{"formula": "rhombohedral NaTaN2", "sg": "#166", "xc": "r²SCAN+rVV10 with independent particles and HSE06's gap, at long wavelengths", "long-wave birefringence by independent particles": 0.591, "long-wave refractive index by independent particles": 2.72}
{"formula": "monoclinic sodium hexafluorohafnate", "sg": "#15", "xc": "r²SCAN", "electronic permittivity": 2.17, "lowest optical vibration at Γ [cm⁻¹]": -23, "highest vibration at Γ, with the longitudinal shift [cm⁻¹]": 567}
{"formula": "hexagonal Zr3Ta2Al3B", "sg": "#193", "xc": "r²SCAN", "density [g/cm³]": 7.67, "energy above competing phases [meV/atom]": 85, "cohesive energy [eV/atom]": 6.04, "states at Fermi level [per eV per atom]": 0.80}
{"formula": "orthorhombic TaNbSn", "sg": "#63", "xc": "r²SCAN", "magnetic moment [μB per atom]": 0.00}